tetragonal MoSi2(110)/β-Si3N4(0001) coincidence interface with Mn substituting for Mo, area per solute 0.53 nm², supercell with 3:1 surface cells, rotation angle 29.9°, in-plane strains in Si3N4 of 3.1% and 2.8%; r2SCAN (remark: not checked against measurements; an idealized interface, with no sites tried inside the Si3N4; the fracture surfaces are metastable); free-surface segregation energy (substitutional, bulk MoSi2 reference, solute on the MoSi2 fracture face, negative = binding): -1.34 eV
tantalum substituted for molybdenum at the (112)[1-10] symmetrical tilt grain boundary in C11b-structured MoSi2, solute coverage of one atom per 0.82 nm²; r2SCAN (remark: not checked against measurements); surface segregation energy from a substitutional site in bulk MoSi2, solute at its most stable site on either fracture surface (negative if bound): -0.19 eV